Calculated properties

[DFT-LDA] ordered Sn0.5Ge0.5Te (010) (space group No. 8), 8.5 Å thick layer: specific surface energy = 0.39 J m-2
[PBE+D3(BJ)] indium oxychloride (InOCl) (space group No. 59), 2D form, 1L nanosheet: E_vac − E_VBM = 7.68 eV
[DFT (PBEsol)] Zr2Co2In intermetallic (space group No. 127): density of electronic states g(E) within roughly 0.4 eV on either side of the Fermi level = 0.980 states/eV per atom
[DFT (PBE)] corundum-type indium oxide: formation energy = -1.53 eV per atom; vs observed: formation enthalpy -925.92 kJ/mol (α, 298 K)
[DFT (PBEsol)] Cu2Sb-type manganese aluminum germanide, Mn-site Co (Co_{Mn}), dopant: Co, 12.5%: unit cell dimension a = 3.858 Å, c = 5.769 Å, doped-site bond distance d_avg, averaged over the 12 nearest neighbours = 2.581 Å, atomic volume change ΔΩ/Ω_0 = -0.494 %
[MACE-MPA-0 (machine-learned potential)] ZnCdHfSnO6 (space group No. 146): compression modulus = 171 GPa
[DFT (PBEsol)] NbSiAs (100) (space group No. 129), 8.7 Å thick layer: density of electronic states g(E) within roughly 0.2 eV on either side of the Fermi level = 0.493 states/eV per atom
[r2SCAN meta-GGA] WGeSi, slab model of the (100) surface, thickness ≈ 8 Å: density of electronic states g(E) within roughly 0.2 eV on either side of the Fermi level = 0.520 states/eV per atom